Simulation summary

Q: What does r2SCAN give for ABW-type RbAlSiO4?
A: The heat of formation is -3.02 eV per atom.

Q: What does r2SCAN give for Au1 Cs3 Ge4 [Pmmn, no. 59]?
A: The heat of formation is -0.34 eV per atom.

Task: estimate the HSE06 result for Mo2 Na2 O7 [Cmce, no. 64].
Answer: heat of formation -2.03 eV per atom
When it is measured, the formation enthalpy is -2245.1 kJ/mol (298 K).

Task: estimate the r2SCAN result for CaNi4B [P6/mmm].
Answer: heat of formation -0.28 eV per atom